Computed values

an O vacancy with added 2 H near the interface of monoclinic HfO2(001) on amorphous SiO2 (0.7 Å into the monoclinic HfO2 from interface 1) was studied in DFT-HSE06 (remark: one site in one model; a metastable level; the passivant doesn't stay bonded at the defect; a nearby site is lower; a lower state of another sort isn't counted; its depth differs with its charge; this method missed its lab check), where its transition level above valence band of monoclinic HfO2 (+4/+3) equals 3.33 eV.